Computed values

| compound | space group | system | method | largest screened d-shell local moment in the paramagnetic phase [μ_B] | largest instantaneous d-electron local moment [μ_B] | quasiparticle mass enhancement 1/Z |
|---|---|---|---|---|---|---|
| tetragonal Cr2LaSi2C | P4/mmm, #123 | ε_[001] = +0.5%, uniaxial | PBEsol+DMFT | 0.621 | 1.992 | 1.635 |